DFT results

CH* → C* + H* on Mo(110) by RPBE//rev-vdW-DF2 (remark: not checked against measurements) -> surface reaction energy ΔE, each adsorbate in its own cell 0.16 eV
bare (110) face of tungsten, reaction [C6H5N]H* + HfCp2Cl2 → [C6H5N]Hf(C5H5)2Cl* + HCl (HfCp2Cl2 = dichlorobis(cyclopentadienyl)hafnium) at a full inhibitor layer of aniline (bound by aniline → C6H6N* + ½ H2; 2.0 per nm²), slab cell with a surface area of 1.48 nm² by r²SCAN+rVV10 (remark: not checked against measurements) -> E(adsorbed products) − E(separated reactants) -0.17 eV, reaction energy from the separated reactants to the separated products 0.16 eV
the reaction cyclo[CH2CH2CH2CH2CH]* → cyclo[CH2CH2CH2CHCH]* + H* on Si-terminated TaSi2(10-12) by optB88-vdW//rev-vdW-DF2 (remark: not checked against measurements) -> surface reaction energy ΔE, each adsorbate in its own cell 0.28 eV
Si0.5Ge0.5(100)-(2×1) with one H per dimer atom, etch step (*Ge)GeH3 + H(g) → *Ge• + GeH4(g) (H• breaking the last Ge-Ge back bond; once the site has reacted with 2 H2), A = 1.22 nm² per surface cell by RPBE//r²SCAN+rVV10 (remark: not checked against measurements; one random arrangement of the alloy) -> reaction energy from the separated reactants to the separated products -2.01 eV
AlCl3I* → AlCl3* + I* on the Al-terminated θ-CuAl2(001) surface by rev-vdW-DF2 (remark: this method puts whole depositions too far uphill) -> surface reaction energy ΔE, each adsorbate in its own cell -0.17 eV
reaction SiH3SiH2* → SiH3* + SiH2* on Si/Ti-terminated C54-TiSi2(131) (axes a < b < c) by rev-vdW-DF2 (remark: not checked against measurements; an adsorbate has partly split) -> surface reaction energy ΔE, each adsorbate in its own cell -0.71 eV
reaction Rh(C2H4)(Cp)* → Rh(Cp)* + C2H4* on Rh(211) by optB88-vdW//rev-vdW-DF2 (remark: this method puts whole depositions too far uphill) -> surface reaction energy ΔE, each adsorbate in its own cell -0.73 eV
the reaction CH3C(CH2)O* → CH3C(CH)O* + H* on N/Ti-terminated TiN(100) by optB88-vdW//rev-vdW-DF2 (remark: not checked against measurements) -> surface reaction energy ΔE, each adsorbate in its own cell 0.98 eV
Rh(CH2CHCH2)(CO)2(a) + H(a) → Rh(CO)2(a) + CH3CHCH2(a) step at the silicon-terminated (011) plane of the MnP-type phase of RhSi (indexed with b < a < c) by optB88-vdW//rev-vdW-DF2 (remark: this method puts whole depositions too far uphill) -> surface reaction energy ΔE, each adsorbate in its own cell -0.56 eV
reaction Mo(C6H6)* → Mo* + C6H6* on Mo/N-terminated β-Mo2N(001) by optB88-vdW//rev-vdW-DF2 (remark: this method puts whole depositions too far uphill) -> surface reaction energy ΔE, each adsorbate in its own cell -0.19 eV
fluorinated silicate glass (SiOF) containing 7 at.% F (Si36F8O68 cell), reaction Si-F + H2O → Si-OH + HF of one molecule with one Si-F bond, mean from a sample of 3 typical bonds by rev-vdW-DF2 on r²SCAN+rVV10 geometries (remark: the same calculation in r2SCAN+rVV10 missed its lab check on reaction energies; the glass is a bond-switching model) -> reaction energy (relative to the gas-phase molecule and pristine glass, by-product in the gas phase, negative if exothermic) 0.28 eV
bare (111) face of copper, reaction Ru(tmm)(CO)3 → Ru(tmm)(CO)2* + CO* (Ru(tmm)(CO)3 = tricarbonyl(trimethylenemethane)ruthenium) at a full inhibitor layer of iodoethane (bound by EtI → C2H5* + I*; 2.7 per nm²), slab cell with a surface area of 1.48 nm² by r²SCAN+rVV10 (remark: not checked against measurements) -> E(adsorbed products) − E(separated reactants) 0.00 eV
splitting of chemisorbed Nb(CH3) into adsorbed Nb(CH2) and a hydrogen adatom on Si-terminated NbSi2(10-12) by optB88-vdW//rev-vdW-DF2 (remark: this method puts whole depositions too far uphill) -> surface reaction energy ΔE, each adsorbate in its own cell 0.03 eV
Al(CH3)3(ads) + TiBr4(ads) → Al(CH3)3Br(ads) + TiBr3(ads) on Al-terminated γ-TiAl(110) by r²SCAN+rVV10//rev-vdW-DF2 (remark: this method puts whole depositions too far uphill; the energy of spin polarization is rev-vdW-DF2's; the slab's lower magnetic state isn't used) -> surface reaction energy ΔE, each adsorbate in its own cell 0.74 eV
the reaction SiClN(CH3)2* → N(CH3)2* + SiCl* on Ni/Si-terminated NiSi(111) by rev-vdW-DF2 (remark: not checked against measurements; the surface itself rearranges) -> surface reaction energy ΔE, each adsorbate in its own cell -0.28 eV
amorphous SiO2 surface with an OH density of 4.1 nm⁻², reaction O-[C3H9Si]* + HfCp(OMe)3 → O-Hf(C5H5)(OMe)2* + [C3H9Si]OMe (HfCp(OMe)3 = (cyclopentadienyl)trimethoxohafnium) at a full inhibitor layer of (dimethylamino)trimethylsilane (bound by SiMe3(NMe2) + H* → SiC3H9* + C2H7N; 2.8 per nm²), less one molecule per cell,, slab cell with a surface area of 1.45 nm² by r²SCAN+rVV10 (remark: not checked against measurements; one patch of a glass that a learned potential made; the separated products may be too high; the slab has a lower form) -> reaction energy from the separated reactants to the separated products -0.16 eV
amorphous TiO2, reaction Ti-O + NH3 → Ti-NH2 + H-O of one molecule with one Ti-O bond, at one 2.02 Å bond picked as typical, with the attacked Ti bonded to 6 O, and the leaving O to 3 Ti at angles of 109° and 129° to the bond by rev-vdW-DF2 on r²SCAN+rVV10 geometries (remark: the same calculation in r2SCAN+rVV10 missed its lab check on reaction energies; a learned potential made the glass; other bonds change too; the search is unsure in glasses with a metal; the attacked bond doesn't fully break) -> ΔE_rxn (vs. free molecule + empty glass, negative = favourable) 1.51 eV
SiCl3I(ads) → SiCl2I(ads) + Cl(ads) on CoSi(100) with mixed Co/Si termination by RPBE//rev-vdW-DF2 (remark: not checked against measurements) -> surface reaction energy ΔE, each adsorbate in its own cell -1.32 eV
amorphous phase of HfSiO4, reaction Hf-O + NH3 → Hf-NH2 + H-O of one molecule with one Hf-O bond, for one 1.93 Å Hf–O bond chosen for its low-energy transition state, attacked Hf coordinated by 6 O, leaving O by 2 Hf, Hf–O–Hf angle 144° by rev-vdW-DF2 on r²SCAN+rVV10 geometries (remark: the same calculation in r2SCAN+rVV10 missed its lab check on reaction energies; a learned potential made the glass; other bonds change too; the search is unsure in glasses with a metal; the attacked bond doesn't fully break) -> ΔE_rxn (vs. free molecule + empty glass, negative = favourable) -0.71 eV
Ti(0001) bearing 0.8 terrace F per nm², etch step *TiF + *F → TiF2(g) (the Ti is an adatom, and takes F from the terrace), A = 1.19 nm² per surface cell by RPBE//r²SCAN+rVV10 (remark: not checked against measurements; its electronic state is in doubt; r2SCAN+rVV10's magnetism here may be an artefact) -> energy change of the surface reaction up to the adsorbed products, without desorption 0.53 eV, reaction energy to the adsorbed product in its most stable configuration found 0.01 eV
clean Si(001)-2×1, strained by +1.5% in its plane, reaction As (second layer) + Si (top layer) → As (top layer) + Si (second layer) (direct exchange between the top two layers; the two bonded atoms swap places directly, with no adatom or vacancy to help), 2.44 nm² cell by HSE06-D3(BJ)//r²SCAN+rVV10 (remark: not checked against measurements; a bare dimer is flat rather than buckled in some state; its electronic state is in doubt; on this stretched face a flat dimer may be lower) -> net energy change on reaction, ΔE -0.82 eV
reaction Ru(CH2CHCHCH2)(PhEt)* + O* → Ru(CH2CHCHCH2)* + cyclo[C(CH2CH3)CH(O)CHCHCHCH]* on Ru(10-15), PhEt: ethylbenzene by r²SCAN+rVV10//rev-vdW-DF2 (remark: this method puts whole depositions too far uphill) -> surface reaction energy ΔE, each adsorbate in its own cell -0.28 eV
H-terminated Ge(001)-(2×1) with a single Ga atom as the dimer partner of the first atom, reaction H* + H* → H2(g) (recombinative desorption) at neighbouring atoms of two dimers in one row (Ge-H and Ge-H), Ga not H-terminated, 2.56 nm² slab cell by HSE06-D3(BJ)//r²SCAN+rVV10 (remark: not checked against measurements) -> reaction energy to the separated products 1.53 eV, pre-desorption reaction energy (to adsorbed products) 1.43 eV, energy of desorption of the gaseous product 0.10 eV
β-Si3N4(0001) with 6.0 OH and 6.0 NH per nm², reaction Ru(tmm)(CO)3 → Ru(tmm)(CO)2* + CO (Ru(tmm)(CO)3 = tricarbonyl(trimethylenemethane)ruthenium) at a full inhibitor layer of (dimethylamino)trimethylsilane (bound by SiMe3(NMe2) + H* → SiC3H9* + C2H7N; 2.0 per nm²), less one molecule per cell,, 1.50 nm² cell by optB88-vdW//r²SCAN+rVV10 (remark: not checked against measurements; the slab has a lower form) -> E(adsorbed products) − E(separated reactants) 0.33 eV, reaction energy from the separated reactants to the separated products 0.54 eV
Cu2O(100) with 5.6 bridging OH/nm² (model of native copper oxide), reaction [C2H5O]* + MoCl5 → Cl* + [C2H5O]MoCl4 at a full inhibitor layer of ethanol (bound by EtOH + OH* → C2H5O* + H2O; 5.6 per nm²), slab cell with a surface area of 1.43 nm² by rev-vdW-DF2//r²SCAN+rVV10 (remark: not checked against measurements; other bonds change too) -> E(adsorbed products) − E(separated reactants) -0.89 eV, reaction energy from the separated reactants to the separated products -0.87 eV
otherwise H-passivated Si(111) surface, reaction I* + H* → HI(g) (recombinative desorption) at two neighbouring top atoms (Si-I and Si-H), lateral cell area of 1.15 nm² by r²SCAN+rVV10 (remark: not checked against measurements) -> reaction energy to the separated products 3.32 eV
PO* → O* + P* on Ir(111) by optB88-vdW//rev-vdW-DF2 (remark: not checked against measurements) -> surface reaction energy ΔE, each adsorbate in its own cell 0.30 eV
the reaction Ta(HI)NI3* → TaNI3* + HI* on N-terminated ε-TaN(10-11) by r²SCAN+rVV10//rev-vdW-DF2 (remark: this method puts whole depositions too far uphill) -> surface reaction energy ΔE, each adsorbate in its own cell -1.90 eV
splitting of chemisorbed C2H2 into adsorbed CHC and a hydrogen adatom on Al-terminated Al3Ti(110) by r²SCAN+rVV10//rev-vdW-DF2 (remark: not checked against measurements) -> surface reaction energy ΔE, each adsorbate in its own cell 0.61 eV
elementary step CHNH2* + * → CNH2* + H* on tetragonal WSi2(112) with Si termination by optB88-vdW//rev-vdW-DF2 (remark: not checked against measurements; the surface itself rearranges) -> surface reaction energy ΔE, each adsorbate in its own cell -0.13 eV
reaction cyclo[CH(SiI)CHCHCHCH]* → cyclo[CH(Si)CHCHCHCH]* + I* on Si-terminated hexagonal MoSi2(10-11) by r²SCAN+rVV10//rev-vdW-DF2 (remark: not checked against measurements; the surface itself rearranges) -> surface reaction energy ΔE, each adsorbate in its own cell -0.65 eV
amorphous Al2O3 surface with an OH density of 7.2 nm⁻², reaction O-H* + B2H6 → O-B2H5* + H2, slab cell with a surface area of 1.11 nm² by rev-vdW-DF2//r²SCAN+rVV10 (remark: not checked against measurements; one patch of a glass that a learned potential made; other bonds change too; the slab has a lower form) -> E(adsorbed products) − E(separated reactants) -0.70 eV, reaction energy from the separated reactants to the separated products -0.61 eV, energy required to desorb the gaseous product 0.09 eV